HSE06+D3(BJ) predicts that TaZr2Se4Te2 (C2/m, No. 12) (remark: doubtful) has a density of electronic states g(E) within roughly 0.2 eV on either side of the Fermi level of 0.266 states/eV per atom. DFT-HSE06 gives GaZn5 (P-3m1) (on the lattice of GaAl5) a density of electronic states g(E) within roughly 0.2 eV on either side of the Fermi level of 0.298 states/eV per atom. rVV10 gives BiIn2SbTe6 (Pm) a density of electronic states g(E) within roughly 0.2 eV on either side of the Fermi level of 0.152 states/eV per atom. DFT-r2SCAN gives Ba2CoGa (R3m) (+0.5% uniaxial strain along [11-20]) a density of electronic states g(E) within roughly 0.2 eV on either side of the Fermi level of 1.192 states/eV per atom, a ΔE vs. the undeformed cell of 0.021 meV per atom and a uniaxial normal stress (compression negative) of 0.057 GPa.